Calculated properties

Task: estimate the rVV10 result for Nb₃Se₈Te (C2/m).
Answer: formation energy -0.51 eV per atom

Q: What does SevenNet-l3i5 (machine-learned potential) give for KLi2Sb (Fm-3m)?
A: The formation energy is -0.50 eV per atom.

Q: What does r²SCAN+SOC give for Cl₆CsPbTl (P312)?
A: The formation energy is -1.34 eV per atom.

Q: What does r²SCAN+rVV10 give for CdO₆TeTi (P312)?
A: The formation energy is -1.97 eV per atom.